With r²SCAN with HSE06 band edges, we obtain for Ir on Ti's site in tetragonal PbTiO3 in P4mm (remark: such peaks were too low in GaN) a PL band maximum ħω_max for radiative capture of a CBM electron in charge state 0 of 1.04 eV.
Calculations on the elementary step C2H5* → CH3* + CH2* on RuAl(110) with mixed Al/Ru termination with RPBE//rev-vdW-DF2 yield a barrier height from the adsorbed reactant to the transition state of 1.11 eV.
Calculations on C substituting for Si at the coincidence NiSi2–α-quartz interface (Si-terminated NiSi2(111), O-terminated SiO2(0001)) (solute on an Si site 0.7 Å from the interface, one per 0.88 nm², 7:4 cell match, 19.1° rotation, SiO2 strain 2.4% and 2.4%) with DFT-r2SCAN (remark: not checked against measurements; an idealized interface, with no sites tried inside the SiO2; the partner has distorted) yield a segregation energy from its most stable form, off the lattice sites beside an empty Si site, in bulk NiSi2 (negative if bound) of -2.24 eV.
Calculations on an O atom (bonded to 3 Hf at 2.05 to 2.21 Å; 3.1 Å from the defect's centre; 3.4 Å into the amorphous HfO2 from the interface) at an O vacancy with added 2 F (charge 0; 1.4 Å into the amorphous HfO2 from the interface) in a stack of amorphous InGa3Zn2O8 capped with amorphous HfO2 with HSE06 ΔSCF (remark: atoms' shifts narrowly missed their lab check; one small model of the interface; includes a wider rearrangement of the stack) yield an O 1s core-level shift (CLS) referenced to the same atom in the defect-free cell of -0.58 eV.
With HSE06 on r²SCAN geometries, we obtain for interstitial H at the core of the 30° Shockley partial dislocation with Ga core atoms in GaP in F-43m (Burgers vector 1/6⟨112⟩, line along ⟨110⟩, glide plane (111), core structure: glide set, with its core atoms paired along the line, one defect per 15.4 Å of line) (remark: the same calculation in r2SCAN missed its lab check in Si; includes the potential of a charged line, which depends on the cell) an Eb to the dislocation (q = +1, Eb > 0 attractive) of 1.65 eV.
Calculations on CH3CH(CH3)OH adsorbed on Ru(0001) with an F precoverage of 11.8 nm⁻² (surface cell area 1.02 nm²) with RPBE//rev-vdW-DF2 (remark: the same calculation in rev-vdW-DF2 missed its lab check on clean surfaces) yield an adsorbate binding energy (negative = attractive) of -0.43 eV and an adsorption energy penalty vs. the clean surface (positive = weaker binding) of -0.41 eV.
Calculations on Ti(CH3)Cl on Si/Ti-terminated Ti5Si3(0001) with rev-vdW-DF2 (remark: the program warned about an electronic state) yield a q_Bader(ads) of 0.03 e, a work function change upon adsorption at one adsorbate per 1.44 nm² of -0.18 eV and a highest harmonic vibrational frequency of the adsorbate of 2928 1/cm.
Calculations on a single W adatom on Cu(100) with 0.25 ML Ti substituted into the top layer with DFT-PBEsol (remark: the added element's arrangement is assumed) yield a nearest-neighbor Cu distance at the saddle point of the minimum-barrier hop of 2.34 Å, a height h at the TS of the most favorable hop, above the top atom of the clean surface of 1.29 Å, an atoms-in-molecules (AIM) charge at the saddle point of the minimum-barrier hop of -0.37 e and an abs(μ_spin) on the adatom (Hirshfeld, easiest-hop saddle) of 0.03 Bohr magnetons.